DFT results

r2SCAN+rVV10 gives HCl-covered tetragonal SrTiO$_{3}$(001), SrO-terminated, at 5.0 HCl per nm², starting from the bare surface (cell area 1.21 nm²) (remark: a rebuilt layer, which a real surface needn't reach) a Q$_{Bader}$ (mean, before modification) of surface O that ends up bonded to 1 added H of -1.39 e, a mean net atomic charge (Bader) after modification, surface O with 1 added H neighbors of -1.35 e, a mean length of the intact back bonds to Sr, Ti before the modification (surface O bonded to 1 H of the added atoms) of 2.492 Å and a mean length of the intact back bonds to Sr, Ti after the modification (surface O bonded to 1 H of the added atoms) of 2.499 Å. r2SCAN + harmonic transition-state theory gives near-interface trivalent silicon (two N back bonds, one O back bond), Si$_{4}$O$_{5}$N$_{2}$ on Si(001) (1.9 Å into the amorphous Si4O5N2 from interface 1, total charge 0, reaction: Si-Cl + H2O → Si-OH + HCl) (remark: one path at one site in one model; more than one step, with one saddle converged; only H's modes are counted, with one too many at the saddle; no tunnelling; not checked against measurements) a hydrogen-to-deuterium isotope effect on the forward reaction rate at 125 °C of 1.0, a hydrogen-to-deuterium isotope effect on the forward reaction rate at 400 °C of 1.0, a KIE (k$_{H}$/k$_{D}$) of the reverse reaction at 125 °C of 0.4 and a KIE (k$_{H}$/k$_{D}$) of the reverse reaction at 400 °C of 0.6. PBEsol on r2SCAN+rVV10 geometries predicts that a vacuum-separated ZrO$_{2}$ (101) slab containing 6 cation planes and constructed from the tetragonal structure (space group P42/nmc) (indexed on a 3.6 × 3.6 × 5.2 Å cell, with 2 H2O taken up on each face, doped with 2 N for O and 1 O vacancy per 45 Å² cell, dopants in the second cation layer) (remark: not checked against measurements; includes a lasting rearrangement of the host) has a nitrogen doping energy ΔE for film + NH$_{3}$ → doped film + H$_{2}$O of 2.236 eV per N. r2SCAN+rVV10 predicts that SiMe4 adsorbed on α-cristobalite SiO2(101) with 4.9 F per nm² (coverage 0.61 per nm², intact) (remark: not checked against measurements) has a binding energy to the surface (negative if bound) of -0.36 eV. HSE06 on r2SCAN geometries predicts that an O atom (bonded to 4 In at 2.12 to 2.31 Å) in amorphous In-Zn oxide (In:Zn = 5:1) (defect-free, quenched sample 7) (remark: such values missed their lab check; a learned potential made the glass) has a ¹⁷O quadrupole coupling constant (C_Q) of 3.06 MHz. DD-r2SCAN predicts that N on O's site next to a vacancy of Zn in wurtzite ZnO [P63mc] (net spin 2 μB at charge -1 and 1 μB at charge -2) (remark: one charge is never the lowest (negative U)) has a generalized coordinate change ΔQ, charge states -1/-2 of 2.73 amu^½ Å and a largest atom displacement on changing charge state, -1/-2 of 0.22 Å. LAK on r2SCAN geometries predicts that an O atom (bonded to 1 In, 1 Ga and 1 Zn; 3.05 Å from the defect) at an O vacancy with one H 2.4 Å away (charge -1; as H on metal; the missing O was bonded to 2 Ga and 1 Zn; the metals nearest to the vacant site are Zn at 1.4 Å, Ga at 1.4 Å, Ga at 2.0 Å, Zn at 3.4 Å and Zn at 3.7 Å) in amorphous InGaZnO4 (cooled at 3 K/ps) (remark: such values missed their lab check; a learned potential made the glass; it may ionize in a larger cell; metals trap two of the electrons, and in HSE06 such forms are almost never as stable as charge +1) has a ¹⁷O quadrupole coupling constant (C_Q) of 3.08 MHz. rev-vdW-DF2 predicts that Ni(cyclo[CCHCHCHCH])(NO) at the Al-terminated Ni$_{2}$Al$_{3}$(10-11) surface (remark: some starts fell apart, so it may be short-lived) has a net Bader charge of the adsorbate of -3.47 e, a ΔWF on adsorption, 1.21 nm² per adsorbate of 0.21 eV and a highest unscaled harmonic adsorbate frequency ω$_{max}$ of 3148 cm-1.